First-principles data

Crystal	Space group	Case	Functional	Remark	Result
ZrTi2VN4	R-3m	point defect C_N (next to 3 Ti and 3 Zr), 1-in-16 replacement	DFT-HSE06	-	density of states within about 0.4 eV of the Fermi level 0.285 states/eV per atom
MoAl5	R-3c	-	DFT-PBEsol	-	density of states within about 0.4 eV of the Fermi level 0.262 states/eV per atom
Au8Ag3In2	Cmmm	-	DFT-r2SCAN	-	density of states within about 0.4 eV of the Fermi level 0.302 states/eV per atom
yttrium hexaboride	Pm-3m	point defect Ti_Y, 1-in-8 replacement	DFT-r2SCAN	-	density of states within about 0.4 eV of the Fermi level 0.134 states/eV per atom
G-phase MnAl12	-	point defect Ru_Mn, 1-in-4 replacement	DFT-r2SCAN	-	density of states within about 0.4 eV of the Fermi level 0.266 states/eV per atom
Ti5S4	I4/m	-	DFT-PBEsol	-	density of states within about 0.4 eV of the Fermi level 0.730 states/eV per atom
Zr2PbC	P63/mmc	-	DFT-HSE06	-	density of states within about 0.4 eV of the Fermi level 0.362 states/eV per atom
Sr6RhGa2	P31m	point defect v_Ga×, 27-atom simulation cell	optB88-vdW	-	density of states within about 0.4 eV of the Fermi level 0.802 states/eV per atom
LaPd6Bi	P4/mmm	point defect v_Pd× (next to 4 La and 8 Pd), 32-atom simulation cell	DFT-PBEsol	-	density of states within about 0.4 eV of the Fermi level 0.378 states/eV per atom
Zr3TiNb2Sb2	I4mm	-	N12	-	density of states within about 0.4 eV of the Fermi level 0.718 states/eV per atom; energy of mixing from Ti2NbSb and Zr2NbSb in the P4/mmm structure 23.32 meV/atom
CaMg5Sc4	P4/mmm	point defect Sc_Mg× (site 1 of 3), 40-atom simulation cell	r²SCAN+D3(BJ)-ATM	-	density of states within about 0.4 eV of the Fermi level 1.021 states/eV per atom
4Hc-TaSe2	P63mc	Sn substituting for Se (site 1 of 4), 1 in 24	HSE06+D3(BJ)	-	density of states within about 0.4 eV of the Fermi level 0.452 states/eV per atom
MnFeNi6	P4/mmm	point defect Pd_Ni (next to 2 Fe, 2 Mn and 8 Ni), 1-in-24 replacement	EV93	-	density of states within about 0.4 eV of the Fermi level 0.701 states/eV per atom; spin polarisation near the Fermi level -33.61 %; net spin moment of the cell 40.31 μB; largest spin moment on one atom 3.419 μB
GeSi3C	Cm	point defect v_Ge× (next to 3 C and 1 Si), 40-atom simulation cell	GFN1-xTB (tight binding)	-	density of states within about 0.4 eV of the Fermi level 0.316 states/eV per atom
hexagonal magnesium diboride	-	-	DFT (LDA)	-	density of states within about 0.4 eV of the Fermi level 0.230 states/eV per atom
Ta3B2	P4/mbm	point defect Fe_Ta (12-fold site), 1-in-18 replacement	DFT-HSE06	-	density of states within about 0.4 eV of the Fermi level 0.224 states/eV per atom; spin polarisation near the Fermi level 1.45 %; net spin moment of the cell 2.458 μB; largest spin moment on one atom 2.959 μB
PtIn2	Fm-3m	Na substituting for Pt, 1 in 8	TM	-	density of states within about 0.4 eV of the Fermi level 0.403 states/eV per atom
TaW7	Pm-3	point defect Hf_Ta, 1-in-8 replacement	DFT-PBEsol	doubtful	density of states within about 0.4 eV of the Fermi level 0.514 states/eV per atom
Pt2Cu3Al4	P2/m	point defect v_Cu× (next to 5 Al, 2 Cu and 3 Pt), 36-atom simulation cell	r²SCAN+SOC	-	density of states within about 0.4 eV of the Fermi level 0.348 states/eV per atom
Y4Pt4GaSn5	P1	-	DFT-PBEsol	-	density of states within about 0.4 eV of the Fermi level 0.474 states/eV per atom; energy of mixing from Y2Pt2Ga3 and Y2Pt2Sn3 in the C2/m structure -1.032 meV/atom
VMo2TaS8	Pmm2	Cr substituting for Mo (site 2 of 2), 1 in 4	r²SCAN+D3(BJ)	doubtful: the cells may be in different spin or electronic states, so their differences needn't come from the stated change	density of states within about 0.4 eV of the Fermi level 0.359 states/eV per atom
Ti2Fe2RhPtAl2	P-4m2	point defect Sn_Al, 1-in-8 replacement	MS-B86bl	-	density of states within about 0.4 eV of the Fermi level 0.354 states/eV per atom; spin polarisation near the Fermi level 82.68 %; net spin moment of the cell 5 μB; largest spin moment on one atom 1.274 μB
HfTe2Cl2	C2/m	-	rev-vdW-DF2	-	density of states within about 0.4 eV of the Fermi level 0.189 states/eV per atom
Y2Pd3RhGe4	P-4m2	point defect Pd_Ge× (site 2 of 3), 40-atom simulation cell	optB88-vdW	-	density of states within about 0.4 eV of the Fermi level 0.517 states/eV per atom